DFT results

Formula  Symmetry  System  Functional  Remark  Result
GeSiC2  P-6m2  at 4.5 GPa  rev-vdW-DF2  -  average volume per atom 13 Å3/atom
ScPdGa  Cmcm  -  DFT-PBEsol  -  B0 118 GPa
ZnAlPSe  R3m, No. 160  -  DFT-PBEsol  -  C13 42.68 GPa; C33 142.5 GPa; C44 32.87 GPa; ν_VRH 0.287; vL (polycrystal) 5.651 km s⁻¹; polycrystalline transverse sound velocity 3.087 km s⁻¹
Ti2Au2Cu2InAl  P-4m2  -  DFT-r2SCAN  -  ΔEf -0.3 eV atom⁻¹
GaAl3N3As  Pm, No. 6  +1.6% [100] uniaxial strain, lateral dimensions fixed  DFT-PBEsol  -  frequency of the lowest Γ-point optical mode (negative values denote imaginary frequencies) 87.67 cm-1
TiIr2  Cmmm, No. 65  -  DFT-HSE06  -  calculated bandgap 0.0 eV
LuAgCuZn3  Amm2  -  r2SCAN+D4  -  average volume per atom 16 Å3/atom
YScSe2O6F2  Pm, No. 6  -  r2SCAN+D3(BJ)-ATM  doubtful  orientationally averaged effective hole mass (harmonic average) 2.000 m₀
Al3BNP3  Cm  -  DFT-HSE06  -  ΔEf -0.5 eV atom⁻¹
SrAlO3  Pm-3m, No. 221  -  DFT-r2SCAN  -  average volume per atom 11 Å3/atom
MoPd5  P-62m, No. 189  -  DFT-PBEsol  -  N(E) within ~0.2 eV of EF 0.983 states/eV per atom; arithmetic mean of the Voigt and Reuss shear moduli 65.36 GPa; modulus of elasticity (Hill average) 179.1 GPa; C11 341.2 GPa; C12 184.6 GPa; C13 155.2 GPa
TiCoSi  P4/nmm, No. 129  -  DFT-PBEsol  without LO-TO splitting  top zone-centre optical mode 430 cm-1